We ran r2SCAN meta-GGA on Lu2WO6 (P42/mnm) and found that its largest eigenvalue of κ_lat (r2SCAN, phonon BTE, T = 300 K) is 11.82 W/(m K).
We ran r2SCAN meta-GGA on orthorhombic ZnGeN2 (#33) and found that its largest eigenvalue of κ_lat (r2SCAN, phonon BTE, T = 300 K) is 68.51 W/(m K).
We ran r2SCAN meta-GGA on ordered BeSn0.5Si0.5P2 (#82) and found that its largest eigenvalue of κ_lat (r2SCAN, phonon BTE, T = 300 K) is 46.24 W/(m K).
We ran r2SCAN+rVV10 on ordered MgSnSb0.5P1.5 (#5) and found that its largest eigenvalue of κ_lat (r2SCAN, phonon BTE, T = 300 K) is 11.65 W/(m K).
When rhombohedral AlLaO3 is calculated with r2SCAN meta-GGA, the largest eigenvalue of κ_lat (r2SCAN, phonon BTE, T = 300 K) is 11.26 W/(m K).
When CdCu2GeTe3S (#8) is calculated with r2SCAN+rVV10, the largest eigenvalue of κ_lat (r2SCAN, phonon BTE, T = 300 K) is 4.30 W/(m K).
We ran r2SCAN meta-GGA on AlSiCN (#31) (temperature: 300) and found that its largest eigenvalue of κ_lat (r2SCAN, phonon BTE, T = 300 K) is 294.31 W/(m K), its mean κ_lat at 300 K with no phonon–isotope scattering (r2SCAN phonon BTE) is 262.03 W/(m K), its four-phonon contribution to the total scattering rate of heat-carrying phonons at 300 K (BTE, r2SCAN) is 1.5 %, its r2SCAN BTE mean free path Λ_50 at 50% thermal conductivity accumulation at 300 K is 442.7 nm, its a-axis lattice thermal conductivity at 300 K (r2SCAN, phonon BTE) is 294.31 W/(m K) and its κ_ph(300 K) parallel to b from the Peierls–Boltzmann equation at the r²SCAN level is 237.40 W/(m K).
When ilmenite KSbO3 is calculated with r2SCAN+rVV10, the largest eigenvalue of κ_lat (r2SCAN, phonon BTE, T = 300 K) is 8.57 W/(m K).
We ran r2SCAN meta-GGA on ThK2S3 (#12) and found that its largest eigenvalue of κ_lat (r2SCAN, phonon BTE, T = 300 K) is 2.34 W/(m K).
We ran r2SCAN meta-GGA on β-SiC and found that its largest eigenvalue of κ_lat (r2SCAN, phonon BTE, T = 300 K) is 491.53 W/(m K).
When ZnCd2CaSe4 (#121) is calculated with r2SCAN+rVV10, the largest eigenvalue of κ_lat (r2SCAN, phonon BTE, T = 300 K) is 1.93 W/(m K).
When ordered Mg0.5Hg0.5S (#115) is calculated with r2SCAN meta-GGA, the largest eigenvalue of κ_lat (r2SCAN, phonon BTE, T = 300 K) is 3.07 W/(m K).